Within r²SCAN+D3(BJ), an isolated sheet of chromium silicon telluride (CrSiTe<sub>3</sub>) (R-3) (1L nanosheet) is found to have a net magnetic moment of 0.60 μB/atom. Antimony at the germanium position in potassium germanium trichloride (KGeCl<sub>3</sub>) (P2<sub>1</sub>/m) (on 1 of 6 sublattice sites) was studied in PBEsol, where its net spin moment of the cell equals 1 μB and its largest spin moment on one atom equals 0.214 μB. A neutral gallium-site vacancy (site 2 of 4) in Ga<sub>4</sub>Al<sub>3</sub>As<sub>7</sub> (Imm2) (28-atom supercell, elemental reference states) was studied in PBEsol, where its formation energy equals 3.43 eV. Within r2SCAN, SrMgLaIn(110) (P4mm) (thickness t = 13.9 Å) is found to have a mean distance to the nearest neighbour of 3.373 Å, a distance between the film's outermost nuclei of 11.84 Å and a shortest distance between two atoms of 3.260 Å. Ba<sub>2</sub>Pd<sub>6</sub>CuP (R-3m) was studied in r2SCAN, where its volume equals 20.6 Å³/atom. V<sub>4</sub>N<sub>2</sub>PAs (P-6m2) was studied in PBEsol (remark: without LO-TO splitting), where its highest zone-center phonon frequency equals 591 cm-1. Within r2SCAN, Bi substituting for Se in a sheet of Th2S2SeH2 (1 in 4) is found to have a net spin moment of the cell of 1 μB and a largest spin moment on one atom of 0.401 μB. Within PBEsol, TaCrAlC (P6<sub>3</sub>mc) is found to have an elastic constant C33 of 328.6 GPa, an elastic constant C44 of 153.2 GPa, a Poisson's ratio (Hill average) of 0.225, a longitudinal speed of sound in a polycrystal of 6.441 km/s, a transverse speed of sound in a polycrystal of 3.838 km/s and an elastic Debye temperature of 544.4 K. The (100) face of silver antimony sulfide (AgSbS<sub>2</sub>) (Pnma) (thickness t = 9.3 Å) was studied in HSE06, where its surface energy equals 0.33 J/m2. Within optB88-vdW, a neutral Te vacancy (site 3 of 3) in Cd3SeTe2 (P2) (24-atom cell, from the pure elements) (remark: doubtful: it includes the strain energy of another functional's geometry) is found to have a formation energy of 2.15 eV. Within HSE06, HfTeH<sub>2</sub>(11-20) (R3m) (thickness t = 8.9 Å) is found to have an ionization energy of 5.16 eV. Y<sub>4</sub>TeSe<sub>2</sub> (R-3m) was studied in PBEsol, where its formation energy equals -1.45 eV/atom.